* AlW₅N₆ (space group P3m1, no. 156), neutral tungsten vacancy (V(W)) (site 1 of 5), 48-atom cell: r²SCAN density of states within about 0.4 eV of the Fermi level 0.469 states/eV per atom
* Pd₇Pt₅ (space group Cm, no. 8), silver-on-palladium substitution (Ag(Pd)) (site 4 of 7), 1 in 21: r²SCAN density of states within about 0.4 eV of the Fermi level 1.515 states/eV per atom
* FeNi14Si (space group P4/mmm), neutral H interstitial, 32-atom cell: r²SCAN density of states within about 0.4 eV of the Fermi level 0.946 states/eV per atom, spin polarisation near the Fermi level -62.97 %, net spin moment of the cell 22.36 μB, largest spin moment on one atom 3.138 μB
* AlCu₉NiRu (space group P3m1, no. 156), neutral copper vacancy (V(Cu)) (next to 3 Al, 10 Cu and 1 Ru), 36-atom cell: HSE density of states within about 0.4 eV of the Fermi level 0.391 states/eV per atom
* Cu₂AgCl₄ (space group P4̄2m, no. 111): HSE density of states within about 0.4 eV of the Fermi level 0.236 states/eV per atom, spin polarisation near the Fermi level -99.98 %, largest spin moment on one atom 0.362 μB
* ZnRh₂Ge (space group P4/mmm, no. 123), cobalt-on-rhodium substitution (Co(Rh)), 1 in 16: r2SCAN+rVV10 density of states within about 0.4 eV of the Fermi level 0.402 states/eV per atom
* AlB₂ (space group P6/mmm, no. 191): SCAN density of states within about 0.4 eV of the Fermi level 0.125 states/eV per atom
* Ga₂Fe₆B (space group P6̄2m, no. 189): GGA-PBEsol density of states within about 0.4 eV of the Fermi level 0.755 states/eV per atom, spin polarisation near the Fermi level -32.29 %, largest spin moment on one atom 2.284 μB, magnetocrystalline anisotropy (positive for an easy axis) -0.073 meV/atom, magnetocrystalline anisotropy per volume (positive for an easy axis) -1.056 MJ/m³, orbital moment of the most magnetic element 0.057 μB
* AgCu8In3 (space group P3m1), neutral Cu vacancy (site 4 of 4), 36-atom cell: HSE density of states within about 0.4 eV of the Fermi level 0.262 states/eV per atom
* Nb₂HfSnS₈ (space group P2/m, no. 10), neutral sulfur vacancy (V(S)) (next to 1 Nb and 2 Sn), 24-atom cell: HSE03 density of states within about 0.4 eV of the Fermi level 0.310 states/eV per atom
* PtLaAs (space group P6₃/mmc, no. 194): r²SCAN density of states within about 0.4 eV of the Fermi level 0.309 states/eV per atom
* L12 Al₃Zr: r2SCAN+rVV10 density of states within about 0.4 eV of the Fermi level 0.427 states/eV per atom